Simulation summary

[PBE] rhombohedral MnVO₃ (R3̄, rhombohedral), at 3 GPa: cell parameter a = 4.996 Å, c = 14.08 Å, density = 5.037 g/cm^3, mean NN distance = 1.915 Å, shortest center-to-vertex distance in the Mn coordination polyhedron = 2.019 Å, longest Mn bond length in the first coordination shell = 2.188 Å
[PBEsol] rhombohedral Ta₃Nb₂C₅ (R3̄m, rhombohedral), +1% uniaxial strain along [11-20]: cell parameter a = 3.145 Å, c = 38.43 Å, density = 11.87 g/cm^3, mean NN distance = 2.216 Å, shortest center-to-vertex distance in the Nb coordination polyhedron = 2.219 Å, longest Nb bond length in the first coordination shell = 2.239 Å